Simulation summary

crystal	space group	case	functional	remark	highest-frequency Γ mode without LO–TO splitting [cm⁻¹]
C10H10F2CdN6O2	P-1	-	rVV10	without LO-TO splitting	3535
lithium silver aluminum selenide LiAgAl2Se4	I-4	-	HISS	without LO-TO splitting	379
cadmium tin oxide CdSn3O4	I4mm	-	rVV10	without LO-TO splitting	510
ordered Fe2In0.5Ga0.5N	P-6m2	-	r2SCAN	doubtful; without LO-TO splitting	515
ReNi7	Fm-3m	-	SevenNet-0 (machine-learned potential)	without LO-TO splitting	279
Sr2In6Ge	P-3m1	-	MACE-MPA-0 (machine-learned potential)	without LO-TO splitting	128
Ba6 N6 O1 Tc2	R-3	-	PET-OMat-S (machine-learned potential)	without LO-TO splitting	754
Co6Ag2FeNi intermetallic	Amm2	-	EAM (force field)	without LO-TO splitting	292
C12H14N4O6Zn	P-1	-	rVV10	without LO-TO splitting	3271
Zn3S2Se	P63mc	at 2 GPa	PBEsol	without LO-TO splitting	347
Al2 Co2 Fe1 Ir1 Ti2	P-4m2	-	PBEsol	without LO-TO splitting	384
C8H8BrNO2	P21	under an applied pressure of 4 GPa	MACE-MPA-0+D3(BJ) (machine-learned potential)	without LO-TO splitting	3484